Computed values

LDA on r2SCAN+rVV10 geometries run on a shorted capacitor of wurtzite Al0.67Sc0.33N (0001) on Mo(110) and under Ru(0001), 8 cation planes thick, ordered alloy with zigzag chains of the rarer cation, bcc Mo and hcp Ru strained to fit the film, abrupt single-domain model (remark: not checked against measurements; an energy is sensitive to the k-mesh) finished: energy difference between the polarities (polarized up minus down) = -0.59 J/m²
r2SCAN+rVV10 run on Be-alloyed rock-salt MgO containing 8 Be in place of Mg per 16 formula units, single SQS, zero stress, space group P1, pseudocubic axes with a ≤ b ≤ c (remark: not checked against measurements; the rock-salt cell is probably only metastable; the rock-salt cell is far from its ideal form; includes local shifts around the defects) finished: mean polar displacement of Mg along a = 0.081 Å, mean polar displacement of Mg along b = 0.084 Å, mean polar displacement of Mg along c = 0.049 Å, ionic polarization from formal charges = 40.5 μC/cm²
DFT-r2SCAN run on interstitial O at the Σ3 (112)[1-10] symmetric tilt grain boundary in L12 Al3Sc, one solute atom per 1.64 nm² (remark: not checked against measurements; the host has moments that may be an artifact; the cut leaves faces that lie above the crystal's plain ones) finished: Rice-Wang change in the work of separation per solute atom (negative if embrittling) (solute left where the cleavage finds it) = -0.38 eV, change in the work of separation per area (solute left where the cleavage finds it) = -0.04 J/m², free-surface segregation energy from an interstitial site in bulk Al3Sc (negative if bound) (solute left where the cleavage finds it) = -1.59 eV
RPBE ΔSCF on r2SCAN+rVV10 geometries run on bare Cu(111), C atom (bonded to 3 H and C; 2.8 Å above the adsorbate-free surface's top heavy atom) of intact adsorbed dicobalt hexacarbonyl tert-butylacetylene, coverage 0.67 per nm² (remark: its lab check passed, but had no case like this; partly dissociated, with a bond stretched by over 18%) finished: core-level C 1s binding energy (from the Fermi level, calibrated to one measured line) = 283.94 eV